cyclo[C(CH3)CH2CH2CHCHCH] adsorbed on Mo(110) by r²SCAN+rVV10//rev-vdW-DF2 (remark: the same calculation in rev-vdW-DF2 missed its lab check on binding energies) → ΔG<sub>ads</sub> (harmonic approximation, 200 °C, 10 Pa) -1.59 eV, ΔG<sub>ads</sub> (harmonic approximation, 300 °C, 10 Pa) -1.29 eV, ΔG<sub>ads</sub> (harmonic approximation, 400 °C, 10 Pa) -0.99 eV